Simulation summary

rev-vdW-DF2//r2SCAN+rVV10 gives the reaction O-H* + InMe2(dmp) → O-InMe2* + NMe2Pr (first ligand exchange; dmp = 3-dimethylaminopropyl) on hydroxylated bixbyite In2O3(111), OH_br density = 3.4 nm⁻² (br = bridging) (slab model with a 1.78 nm² lateral cell) (remark: not checked against measurements) a reaction energy (from the separated reactants to the separated products) of -0.72 eV, a reaction energy (from the separated reactants to the separated products, at the best site found) of -1.27 eV, a reaction energy (from the separated reactants to the adsorbed products, before desorption) of -1.39 eV and a desorption energy of the gaseous product of 0.67 eV.
RPBE//r2SCAN+rVV10 predicts that the reaction PH2* → PH* + H* (decomposition of an adsorbed fragment; the group's H moves to a surface Si atom that is three or more bonds from its site, and its P atom bonds to a surface Si atom that is bonded to its site) at two neighbouring rebonded atoms at a step's foot (Si-PH2 and Si-H) on otherwise clean Si(001)-2×1 with rebonded SB steps (4.73 nm² cell) (remark: not checked against measurements; a bare dimer is flat rather than buckled in some state; the steps were kept buckled, though a level form with spins is lower in some methods) has a reaction energy of -0.20 eV.
optB88-vdW//rev-vdW-DF2 predicts that cyclo[C(CH2CH3)(SiCl3)CHCHCHCH]* → cyclo[C(CH2CH3)(SiCl2)CHCHCHCH]* + Cl* on the Ni/Si-terminated NiSi(010) surface (axes b < a < c) (remark: not checked against measurements) has a reaction energy (each species adsorbed separately) of -1.16 eV.
optB88-vdW//rev-vdW-DF2 gives CH2CCH* → CH2C* + CH* on Al/Ru-terminated RuAl(110) (remark: not checked against measurements) a reaction energy (each species adsorbed separately) of -0.36 eV.
rev-vdW-DF2 predicts that the elementary step Si3H8(ads) + Br(ads) → SiH3SiH2SiH2(ads) + HBr(ads) on C54-TiSi2(131) (Si/Ti termination, axes a < b < c) (remark: not checked against measurements; a bond is so stretched that an adsorbate may be little more than its pieces) has a reaction energy (each species adsorbed separately) of 1.05 eV.
RPBE//r2SCAN+rVV10 predicts that the reaction InMe2* → InMe* + Me* (further dissociation; following InMe3 → InMe2* + Me*; the grafted In is bonded to two O of the surface) on bare wurtzite ZnO(10-10) (1.34 nm² cell) (remark: not checked against measurements) has a reaction energy of 0.33 eV and a reaction energy (to the product, at the best site found) of 0.40 eV.
RPBE//rev-vdW-DF2 predicts that the reaction SiHCl3* → SiCl3* + H* on Ru/Si-terminated CsCl-type RuSi(110) precovered with 14.4 Si per nm² (0.97 nm² cell) (remark: not checked against measurements; the surface itself rearranges) has a reaction energy (each species adsorbed separately) of -0.46 eV.
r2SCAN+rVV10//rev-vdW-DF2 predicts that the elementary step CH3C(CH2)CH3* + * → CH3C(CH2)CH2* + H* on NiAl(100) with Al termination (remark: not checked against measurements) has a reaction energy (each species adsorbed separately) of -0.39 eV.
optB88-vdW//rev-vdW-DF2 predicts that H2O* + I* → HI* + OH* on Mo(321) predosed to 6.3 I per nm² (slab area 1.11 × 10⁻¹⁴ cm² per cell) (remark: not checked against measurements; an adsorbed state may be short-lived) has a reaction energy (each species adsorbed separately) of 0.67 eV.
RPBE//rev-vdW-DF2 gives the reaction SiHCl3* → SiHCl2* + Cl* on Si-terminated tetragonal MoSi2(112) precovered with 6.5 Br per nm² (1.24 nm² cell) (remark: not checked against measurements; the surface itself rearranges; the layer rearranges into a lower form than its reference; the layer rearranges into a higher form than its reference, and a lower one may exist; the layer has a lower arrangement that the search missed) a reaction energy (each species adsorbed separately) of 1.72 eV.
r2SCAN+rVV10 gives the reaction Ga-O + H2O → Ga-OH + H-O of one molecule with one Ga-O bond in InGaZnO4 with an amorphous structure (mean of representative bonds, n = 3) (remark: this method missed its lab check on reaction energies; a learned potential made the glass; the search is unsure in glasses with a metal; many such bonds gave no path; at some sites the attacked bond doesn't fully break; at some sites it includes a lasting rearrangement of the glass) a reaction energy (from the free gas and the empty glass, negative if favourable) of 0.48 eV.
rev-vdW-DF2 predicts that the reaction CH2OH* → CH2* + OH* on Rh(100) (remark: not checked against measurements) has a reaction energy (each species adsorbed separately) of -0.55 eV.